{"compound": "Ge at the Σ11 (113)[1-10] symmetric tilt grain boundary in bcc Mo", "system": "substituting on the most compressed Mo site, one solute atom per 0.99 nm²", "method": "r²SCAN", "remark": "this method missed its lab check", "ΔE_seg (bulk Mo substitutional reference, negative = exothermic segregation) [eV]": -1.18}